{"formula": "pristine Ir(111)", "case": "surface Ir atom (bonded to 9 Ir, and to Si of the adsorbate; 0.1 Å above the adsorbate-free surface's top heavy atom) beside the adsorbed product of the step SiHMe3 → SiMe3* + H*, coverage 0.98 per nm²", "xc": "PBEsol ΔSCF on r2SCAN+rVV10 geometries", "remark": "its lab check passed, but had no case like this; the product may have lower forms", "Ir 4f7/2 XPS peak position on a Fermi-referenced binding-energy scale calibrated with one measured line [eV]": 60.33, "Ir 4f7/2 BE shift from the substrate signal [eV]": -0.48}
{"formula": "low-cristobalite SiO₂ (101) facet terminated by single silanols at 4.9/nm²", "case": "Ir atom (in C8H12Ir; bonded to 4 C, and to 2 O of the surface) of the adsorbed product of the step O-H* + Ir(EtCp)(cod) → O-Ir(cod)* + EtCpH (cod = 1,5-cyclooctadiene), coverage 0.61 per nm²", "xc": "HSE06 ΔSCF on r2SCAN+rVV10 geometries", "remark": "its lab check passed, but had no case like this; its calibration, in a metal, may not carry over; the product may have lower forms; less sure for a transition metal in a compound", "Ir 4f7/2 XPS peak position on a binding-energy scale zeroed at the adsorbate-free surface's vacuum level and calibrated with one measured line [eV]": 66.43}